Within PBE, a (110) slab of Al3NiRu (I4mm, tetragonal) (8.6 Å thin film) (remark: doubtful: it includes the strain energy of another functional's geometry) is found to have a surface energy σ of 1.52 J/m2.